First-principles data

Compound  Method  Result
cubic silver bromide (100)/monoclinic alumina (100) interface  r²SCAN+rVV10  work of separation 0.424 J/m²; shortest distance across 3.02 Å; interface dipole 0.0570 eV
rhenium (0001)/zirconium carbide (110) interface  r²SCAN+rVV10  work of separation 4.74 J/m²; work of adhesion (at most twice the metal's surface energy) 4.74 J/m²; contact angle 61.4 degrees; spacing 1.66 Å